Simulation summary

Crystal, Case, Functional, Binding energy (positive if they attract) (Fermi level at mid-gap) [eV]
alpha-quartz SiO₂, defect pair of a Mg atom occupying a Si lattice site and a B atom occupying a Si lattice site, HSE06, -0.55